## Hf2CoCu3Al2 [P3m1], V_Hf[0] (8-fold site), 32-atom cell, from the pure elements
optB88-vdW results
remark: doubtful: it includes the strain energy of another functional's geometry
formation enthalpy: 3.1 eV

## Mg3Zn4S7 [Cm], V_Zn[0] (site 2 of 4), 42-atom cell, from the pure elements
mBEEF results
remark: doubtful: it includes the strain energy of another functional's geometry
formation enthalpy: 4.9 eV

## Sc5Te2 [Cmcm], neutral Te interstitial, 28-atom cell, Sc-rich
LDA results
remark: doubtful: it includes the strain energy of another functional's geometry
formation enthalpy: 4.0 eV

## NbPt7 [C2/m], Nb_Pt[0] (next to 3 Nb and 9 Pt), 32-atom cell, Pt-rich
optB88-vdW results
remark: doubtful: it includes the strain energy of another functional's geometry
formation enthalpy: 2.3 eV

## InAl5As5Sb [Cm], neutral As vacancy (site 2 of 5), 36-atom cell, from the pure elements
r2SCAN results
remark: doubtful
formation enthalpy: 3.8 eV

## GaAl5P3As3 [Pm], P_i[0], 24-atom cell, from the pure elements
PBEsol results
formation enthalpy: 3.1 eV

## Na2NiSnO4 [P2/m], V_Na[0] (site 2 of 2), 32-atom cell, from the pure elements
LDA results
remark: doubtful: it includes the strain energy of another functional's geometry
formation enthalpy: 2.4 eV

## LaNiO6At [P312], neutral Ar interstitial, 27-atom cell, from the pure elements
PBEsol results
remark: doubtful: the cell isn't fully relaxed
formation enthalpy: 3.2 eV